DFT results

Q: What does DFT-r2SCAN give for hexagonal CaNi3Si2 (calcium nickel silicide) (#191) (-1% biaxial strain in the (10-10) plane)?
A: The lattice constant c is 3.535 Å, the density is 5.516 g/cm³, the mean distance to the nearest neighbour is 2.423 Å, the shortest distance from Ni to its first shell of neighbours is 2.308 Å, the longest distance from Ni to its first shell of neighbours is 2.600 Å and the strain normal to the (10-10) plane is 0.893 %.

Q: What does r2SCAN+D3(BJ) give for Sb3Se4 (R-3m) (-3.6% uniaxial strain along [11-20], other dimensions held)?
A: The calculated band gap is 0.00 eV.

Task: estimate the DFT-PBEsol result for Ti2VTe4 (P-1) (+0.8% biaxial strain in the (001) plane).
Answer: longest distance from Ti to its first shell of neighbours 2.908 Å and strain normal to the (001) plane -0.759 %

Task: estimate the SevenNet-l3i5 (machine-learned potential) result for orthorhombic Hf2TiCrN4 (hafnium titanium chromium nitride) (#25) (-0.8% biaxial strain in the (100) plane).
Answer: energy relative to the unstrained cell 1.575 meV/atom and mean in-plane stress, positive in tension -2.987 GPa

Task: estimate the SG4 result for monoclinic SnZnCu2Se2Te2 (#5) (+2.25% uniaxial strain along [001]).
Answer: density of states within about 0.2 eV of the Fermi level 0.080 states/eV per atom

Task: estimate the DFT (LDA) result for tetragonal NpB6 (neptunium boride) (#123).
Answer: net magnetic moment 0.00 μB per atom

Task: estimate the DFT-PBEsol result for rhombohedral TiGaCl6 (titanium gallium chloride) (#148) (remark: without LO-TO splitting).
Answer: highest zone-center phonon frequency 283 cm⁻¹

Q: What does DFT-PBEsol give for MoFeIrPb (R3m) (on the lattice of MoFeIrGe)?
A: The net magnetic moment is 0.00 μB per atom.

Task: estimate the DFT-HSE06 result for RhGa2Al6 (P-62m).
Answer: formation energy -0.34 eV per atom

Task: estimate the r2SCAN+D3(BJ) result for hexagonal Ta3ReS8 (tantalum rhenium sulfide) (#187).
Answer: volume 19.1 Å³ per atom

Task: estimate the evGW0@r2SCAN result for tetragonal SrYF5 (strontium yttrium fluoride) (#123).
Answer: calculated band gap 10.66 eV

Task: estimate the DFT-PBEsol result for monoclinic Sr2TeSeV4O16 (#12) (at 1.5 GPa).
Answer: mean electron effective mass 1.16 electron masses